Calculated properties

vacuum-separated ZrO2 (001) slab containing 6 cation layers and constructed from the monoclinic structure (space group P21/c), bare 2×1 supercell of 54 Å² with 2 Lu substituting for Zr and 1 O vacancy, dopants in cation layer 2 from the surface
functional: one-shot HSE06 on r2SCAN+rVV10 orbitals and geometries
remark: not checked against measurements; includes a move of the O vacancy to the surface; the k-mesh can miss a band edge; 4f levels left out
ionisation energy at the face closer to the dopants: 7.43 eV
ionisation energy of the far face: 8.86 eV
electron affinity (E_vac − EC), near-dopant face: 2.31 eV
electron affinity of the far surface: 3.73 eV
calculated band gap Eg (counting any surface states): 5.12 eV

Pca2_1 HfO2 (111) slab in vacuum (6 cation layers), Si-doped in the outermost cation plane of the positive polar face, 1 Hf replaced per 1×2 cell of 90 Å², 2 OH⁻ per cell added to that face and 2 H⁺ to the negative face, polar axis c
functional: one-shot HSE06 on r2SCAN+rVV10 orbitals and geometries
remark: not checked against measurements; sensitive to the arrangement of H; the k-mesh can miss a band edge
ionisation potential at the positive polar surface: 7.63 eV
ionization energy (IE) at the face with negative polarization charge: 7.05 eV
electron affinity E_vac − EC on the side with positive bound polarization charge: 2.01 eV
χ (P⁻ surface): 1.44 eV
calculated band gap Eg (counting any surface states): 5.61 eV